Mg₂ZnS₃ (space group Cmc2₁), (100) face by DFT-r2SCAN → surface energy 0.56 J/m2
Ag2CO3 (space group P21/m), (10-1) surface by DFT-r2SCAN → surface energy 0.19 J/m2
PrPd₄Sb₂ (space group P4₂/mnm), (110) face by DFT-r2SCAN → surface energy 1.05 J/m2
Nb5GaC2 (space group Immm), (001) surface by DFT-r2SCAN → surface energy 2.05 J/m2
InV₂Cl₆ (space group P3̄1m), (0001) face by DFT-r2SCAN → surface energy 0.06 J/m2
MnFeB (space group C2/m), (20-1) surface by DFT-r2SCAN → surface energy 2.44 J/m2
Ni2PtGa (space group P4/mmm), (110) surface by DFT-r2SCAN → surface energy 1.84 J/m2
Fe₈Ir (space group I4/mmm), (110) face by DFT-r2SCAN → surface energy 2.50 J/m2
YIn(BO₃)₂ (space group R3̄), (011̄2) face by DFT-r2SCAN → surface energy 1.10 J/m2
Mg₂Ge₂SbP₃ (space group C2), (301̄) face by DFT-r2SCAN → surface energy 0.69 J/m2
Ni₄SnSb₁₂ (space group Im3̄), (110) face, NSP calculation by DFT-r2SCAN → surface energy 0.41 J/m2
GeSi7O16 (space group P3121), (01-11) surface by DFT-r2SCAN → surface energy 1.31 J/m2
ZrW2 (space group Fd-3m), (311) surface by DFT-r2SCAN → surface energy 3.11 J/m2
CsI₂F (space group P4/mmm), (100) face by r2SCAN+rVV10 → surface energy 0.21 J/m2
Pr3In2Sn3 (space group Cmcm), (110) surface by DFT-r2SCAN → surface energy 0.87 J/m2
AgZn6Ga6 (space group Immm), (010) surface by DFT-r2SCAN (remark: perhaps lowered by a distortion) → surface energy 0.39 J/m2
Sr₃Pd₃Sn (space group Cmcm), (010) face by r2SCAN+rVV10 → surface energy 0.80 J/m2
ScZr₄N (space group C2/c), (201̄) face by DFT-r2SCAN → surface energy 1.85 J/m2
La₂Rh₆B (space group Fm3̄m), (110) face by DFT-r2SCAN → surface energy 1.63 J/m2
Ag₆HgBr₈ (space group Fm3̄m), (100) face by DFT-r2SCAN → surface energy 0.17 J/m2
Ag₂MgGeTe₄ (space group I4̄), (116) face by DFT-r2SCAN (remark: perhaps lowered by a distortion) → surface energy 0.35 J/m2
scheelite-type BaWO₄, (101) face by DFT-r2SCAN → surface energy 0.55 J/m2
KVTeO₆ (space group P3̄1c), (0001) face by DFT-r2SCAN → surface energy 0.33 J/m2
orthorhombic CaZrO₃, (100) face by DFT-r2SCAN → surface energy 1.39 J/m2